Within r2SCAN meta-GGA, cubic GdAlO3 is found to have a mean Bader basin volume (Gd) of 13.9 Å³, a mean Bader basin volume (Al) of 2.9 Å³ and a mean Bader basin volume (O) of 11.4 Å³.